HfS2 [P-3m1] was studied in r²SCAN, where its crystal density equals 5.70 g/cc, its formation energy ΔE_cp relative to the most competing phases equals -96 meV atom⁻¹ and its atomisation energy per atom equals 5.89 eV atom⁻¹. Experimentally, it has a density of 6 g/cm³ (hexagonal). Within r²SCAN, Cu3AsO4 [I-42m] is found to have a crystal density of 5.69 g/cc, a formation energy ΔE_cp relative to the most competing phases of 157 meV atom⁻¹ and an electronic density of states at the Fermi level N(E_F) of 0.26 per eV per atom. Li3Cr2VO6 [C2/m] was studied in r2SCAN+U, where its crystal density equals 4.26 g/cc and its formation energy ΔE_cp relative to the most competing phases equals 6 meV atom⁻¹. Pr2AgSi3 [Imm2] was studied in r²SCAN, where its crystal density equals 6.04 g/cc, its formation energy ΔE_cp relative to the most competing phases equals -22 meV atom⁻¹ and its electronic density of states at the Fermi level N(E_F) equals 0.39 per eV per atom. Within r2SCAN+rVV10, Ba5Bi2O2 [P4/mmm] is found to have a crystal density of 6.19 g/cc, a formation energy ΔE_cp relative to the most competing phases of 42 meV atom⁻¹ and an atomisation energy per atom of 4.37 eV atom⁻¹. Within r2SCAN+U, Ag2MnV2O7 [P-42_1m] is found to have a crystal density of 4.41 g/cc and a formation energy ΔE_cp relative to the most competing phases of 83 meV atom⁻¹. AcVO3 [Pm-3m] was studied in r²SCAN, where its crystal density equals 8.71 g/cc, its formation energy ΔE_cp relative to the most competing phases equals 7 meV atom⁻¹, its atomisation energy per atom equals 6.63 eV atom⁻¹ and its electronic density of states at the Fermi level N(E_F) equals 0.21 per eV per atom. ScAg2 [I4/mmm] was studied in r²SCAN, where its crystal density equals 7.78 g/cc, its formation energy ΔE_cp relative to the most competing phases equals -55 meV atom⁻¹, its atomisation energy per atom equals 3.55 eV atom⁻¹ and its electronic density of states at the Fermi level N(E_F) equals 0.37 per eV per atom. Within r²SCAN, MnFe5Al6 [Cmmm] is found to have a crystal density of 5.30 g/cc, a formation energy ΔE_cp relative to the most competing phases of -9 meV atom⁻¹, an atomisation energy per atom of 4.28 eV atom⁻¹ and an electronic density of states at the Fermi level N(E_F) of 0.35 per eV per atom. Within r²SCAN, MgZn3S4 [P3m1] is found to have a crystal density of 3.57 g/cc, a formation energy ΔE_cp relative to the most competing phases of 19 meV atom⁻¹ and an atomisation energy per atom of 3.37 eV atom⁻¹. Y5Al [C2/m] was studied in r2SCAN+rVV10, where its crystal density equals 4.35 g/cc, its formation energy ΔE_cp relative to the most competing phases equals 51 meV atom⁻¹, its atomisation energy per atom equals 4.36 eV atom⁻¹ and its electronic density of states at the Fermi level N(E_F) equals 0.96 per eV per atom. Within r2SCAN+rVV10, SrCaF4 [Cmc2_1] is found to have a crystal density of 3.63 g/cc, a formation energy ΔE_cp relative to the most competing phases of 123 meV atom⁻¹ and an atomisation energy per atom of 5.43 eV atom⁻¹. CrVO4-type FePO4 was studied in r2SCAN+U, where its crystal density equals 3.85 g/cc and its formation energy ΔE_cp relative to the most competing phases equals -21 meV atom⁻¹. Experimentally, it has a density of 3.84 g/cm³ (ε, metastable high-pressure polymorph). ZrTi4N2 [R-3m] was studied in r2SCAN+D4, where its crystal density equals 5.32 g/cc, its formation energy ΔE_cp relative to the most competing phases equals 102 meV atom⁻¹ and its electronic density of states at the Fermi level N(E_F) equals 0.90 per eV per atom. Within r²SCAN, TbSb [Fm-3m] is found to have a crystal density of 7.77 g/cc, a formation energy ΔE_cp relative to the most competing phases of -298 meV atom⁻¹ and an electronic density of states at the Fermi level N(E_F) of 0.11 per eV per atom. BaPb [Cmcm] was studied in r²SCAN, where its crystal density equals 6.85 g/cc, its formation energy ΔE_cp relative to the most competing phases equals -56 meV atom⁻¹, its atomisation energy per atom equals 3.22 eV atom⁻¹ and its electronic density of states at the Fermi level N(E_F) equals 0.28 per eV per atom. TiV3Zn2C2 [P3m1] was studied in r²SCAN, where its crystal density equals 6.03 g/cc, its formation energy ΔE_cp relative to the most competing phases equals 45 meV atom⁻¹, its atomisation energy per atom equals 5.07 eV atom⁻¹ and its electronic density of states at the Fermi level N(E_F) equals 0.65 per eV per atom. YTiP [I4/mmm] was studied in r²SCAN, where its crystal density equals 4.88 g/cc, its formation energy ΔE_cp relative to the most competing phases equals 51 meV atom⁻¹, its atomisation energy per atom equals 5.27 eV atom⁻¹ and its electronic density of states at the Fermi level N(E_F) equals 0.70 per eV per atom. Within r²SCAN, Mn7C3 [Pnma] is found to have a crystal density of 6.83 g/cc, a formation energy ΔE_cp relative to the most competing phases of 86 meV atom⁻¹, an atomisation energy per atom of 4.54 eV atom⁻¹ and an electronic density of states at the Fermi level N(E_F) of 0.51 per eV per atom. In experiments on it, the density is 7.356 g/cm³ (X-ray). Within r²SCAN, lapieite (CuNiSbS3) is found to have a crystal density of 5.02 g/cc, a formation energy ΔE_cp relative to the most competing phases of -7 meV atom⁻¹ and an atomisation energy per atom of 3.71 eV atom⁻¹. Experimentally, it has a density of 4.97 g/cm³ (lapieite). As2Se5 [Fdd2] was studied in r²SCAN, where its crystal density equals 3.88 g/cc, its formation energy ΔE_cp relative to the most competing phases equals 30 meV atom⁻¹ and its atomisation energy per atom equals 2.70 eV atom⁻¹. Experiment gives As2Se5 (amorphous, glass) a density of 4.53 g/cm³. Within r2SCAN+D4, Ac2Ge2Te [R-3m] is found to have a crystal density of 7.93 g/cc, a formation energy ΔE_cp relative to the most competing phases of -2 meV atom⁻¹ and an electronic density of states at the Fermi level N(E_F) of 0.37 per eV per atom. Within r²SCAN, α2-Ti3Al is found to have a crystal density of 4.28 g/cc, a formation energy ΔE_cp relative to the most competing phases of -41 meV atom⁻¹, an atomisation energy per atom of 4.70 eV atom⁻¹ and an electronic density of states at the Fermi level N(E_F) of 0.53 per eV per atom. Measurements on it find a density of 4.2 g/cm³. Within r²SCAN, ZrPd2Cu [Pmmn] is found to have a crystal density of 9.82 g/cc, a formation energy ΔE_cp relative to the most competing phases of 24 meV atom⁻¹, an atomisation energy per atom of 5.06 eV atom⁻¹ and an electronic density of states at the Fermi level N(E_F) of 0.37 per eV per atom.